Computed values

BaPbSO6 (space group F-43m), neutral missing S atom (VS), 36-site supercell, all Δμ = 0 relative to the elemental phases by PET-OMAD-S (machine-learned potential) => formation energy 6.74 eV
TaMoSe3Te (space group P3m1), neutral Se self-interstitial (Se_i), 24-site supercell, all Δμ = 0 relative to the elemental phases by r2SCAN+rVV10 (remark: doubtful: it includes the strain energy of another functional's geometry) => formation energy 1.88 eV
ordered Al0.75In0.25 (space group R-3m), neutral H interstitial defect (H_i), (111) biaxial strain ε = -1.5%, 36-atom cell, In-rich limit by DFT (PBE) => formation energy 0.59 eV
C3Si (space group P-4m2), neutral C vacancy (next to 2 C and 2 Si), under +1% of biaxial strain in the (001) plane, 32-atom cell, Si-rich by PBE+D3 (remark: doubtful: it includes the strain energy of another functional's geometry) => formation energy 1.90 eV
Ge4SSeTe2 (space group Pm), neutral Te-on-Se antisite, under -1.5% of biaxial strain in the (010) plane (on the ordered crystal's own axes), 32-atom cell, from the pure elements by DFT (r2SCAN) (remark: doubtful: it includes the strain energy of another functional's geometry) => formation energy 0.48 eV
Mg2CdZn3O6 (space group P3m1), neutral Cd-on-Mg antisite (site 1 of 2), 36-atom cell, from the pure elements by DFT (LDA) (remark: doubtful: it includes the strain energy of another functional's geometry) => formation energy 2.91 eV
TiNbO4 (space group Pmma), neutral antisite Ti on the Nb sublattice (TiNb), 24-site supercell, all Δμ = 0 relative to the elemental phases by DFT (PBEsol) => formation energy -2.11 eV
TaVN (space group P4/nmm), neutral N interstitial, 24-atom cell, from the pure elements by PET-OMAD-S (machine-learned potential) => formation energy -1.15 eV
Au3Ag (space group C2/m), neutral O interstitial defect (O_i), Au-rich limit, 36-atom supercell by DFT (r2SCAN) (remark: doubtful: it includes the strain energy of another functional's geometry) => formation energy 1.72 eV
ordered W0.75Mo0.25Te2 (space group Pmm2), neutral missing W atom (VW) (site 2 of 3), 24-site supercell, all Δμ = 0 relative to the elemental phases by PET-MAD-S 1.6 (machine-learned potential) (remark: doubtful: it includes the strain energy of another functional's geometry) => formation energy 2.16 eV
Zn2SnGeN4 (space group Pc), neutral missing Zn atom (VZn) (site 2 of 2), 32-site supercell, all Δμ = 0 relative to the elemental phases by PET-OMat-S (machine-learned potential) => formation energy 4.75 eV
YCu (space group Pm-3m), neutral missing Y atom (VY), Y-rich limit, 32-atom supercell by PET-MAD-S 1.6 (machine-learned potential) => formation energy 2.16 eV
TaNb3Sb4 (space group Pmm2), neutral Sb-on-Ta antisite, 32-atom cell, from the pure elements by MACE-MPA-0 (machine-learned potential) => formation energy 1.58 eV
SnSi7 (space group P3m1), neutral Sn vacancy, 32-atom cell, Si-rich by DFT (LDA) (remark: doubtful: it includes the strain energy of another functional's geometry) => formation energy 3.45 eV
ordered MoS0.25Se1.75 (space group Pm), neutral antisite S on the Se sublattice (SSe) (site 4 of 7), 24-site supercell, all Δμ = 0 relative to the elemental phases by rev-vdW-DF2 => formation energy -0.52 eV
TiSTe, neutral missing Ti atom (VTi) in a sheet, supercell of 36 atoms at an in-plane biaxial strain of +1%, chemical potentials of the pure elements by DFT (r2SCAN) (remark: doubtful: it includes the strain energy of another functional's geometry) => formation energy 4.28 eV
ordered Mg0.25Cd0.75O (space group P-43m), neutral Cd self-interstitial (Cd_i), 32-site supercell, all Δμ = 0 relative to the elemental phases by SevenNet-0+D3(BJ) (machine-learned potential) => formation energy 1.83 eV
InAlO3 (space group P6_3/mmc), neutral missing Al atom (VAl), 30-site supercell, all Δμ = 0 relative to the elemental phases by MACE-MPA-0+D3(BJ) (machine-learned potential) => formation energy 11.66 eV
Ge3N4 (space group P31c), neutral N vacancy (site 3 of 4), 28-atom cell, N-rich by PBE+D3(BJ) (remark: doubtful: it includes the strain energy of another functional's geometry) => formation energy 2.29 eV
HfZrSn2S4Se4 (space group P3m1), neutral O interstitial defect (O_i), 36-site supercell, all Δμ = 0 relative to the elemental phases by rev-vdW-DF2 => formation energy -1.30 eV
Pb8SSe3Te4 (space group C2/m), neutral S-on-Se antisite (site 1 of 2), 32-atom cell, from the pure elements by DFT (PBE) (remark: doubtful: it includes the strain energy of another functional's geometry) => formation energy -0.01 eV
Cs4HgCdTe2 (space group R-3m), neutral antisite Hg on the Cd sublattice (HgCd), biaxially strained by -2% in the (0001) plane ({111} in cubic notation), cell of 32 atoms, elemental reference states by DFT (PBE) => formation energy -0.58 eV
ordered Hf0.5Ti0.5O2 (space group P2_1), neutral missing O atom (VO) (site 1 of 4), 24-site supercell, all Δμ = 0 relative to the elemental phases by DFT (LDA) (remark: doubtful: it includes the strain energy of another functional's geometry) => formation energy 6.55 eV
NbW2S6, neutral missing S atom (VS) (next to 2 Nb and 1 W) in a sheet, 27-site supercell, all Δμ = 0 relative to the elemental phases by MACE-MPA-0 (machine-learned potential) => formation energy 2.67 eV
SnPtS4 (space group P2/m), neutral S self-interstitial (S_i), 24-site supercell, all Δμ = 0 relative to the elemental phases by rev-vdW-DF2 (remark: doubtful: it includes the strain energy of another functional's geometry) => formation energy 2.15 eV
Sc2AlN3 (space group P-3m1), neutral antisite Al on the Sc sublattice (AlSc), 24-site supercell, all Δμ = 0 relative to the elemental phases by SevenNet-l3i5 (machine-learned potential) => formation energy 2.01 eV
NbWTe4 (space group P-6m2), neutral missing Te atom (VTe) (next to 3 Nb), 24-site supercell, all Δμ = 0 relative to the elemental phases by rev-vdW-DF2 => formation energy 2.08 eV
6R-TaS2 (space group R3m), neutral missing Ta atom (VTa) (site 1 of 2), S-rich limit, 24-atom supercell by PET-OMat-S (machine-learned potential) (remark: doubtful: it includes the strain energy of another functional's geometry) => formation energy 1.55 eV
InGa4AlAs6 (space group P3m1), neutral As self-interstitial (As_i), 36-site supercell, all Δμ = 0 relative to the elemental phases by RPBE (remark: doubtful: it includes the strain energy of another functional's geometry) => formation energy 3.00 eV
YScInN3 (space group P3m1), neutral antisite Y on the Sc sublattice (YSc), 24-site supercell, all Δμ = 0 relative to the elemental phases by PET-OMat-S (machine-learned potential) => formation energy 0.30 eV
GaSnTe2 (space group P4/mmm), neutral missing Sn atom (VSn), 32-site supercell, all Δμ = 0 relative to the elemental phases by DFT (r2SCAN) (remark: doubtful) => formation energy 0.36 eV
Th2N2Se (space group I4/mmm), neutral Th vacancy, 25-atom cell, from the pure elements by DFT (PBEsol) => formation energy 12.06 eV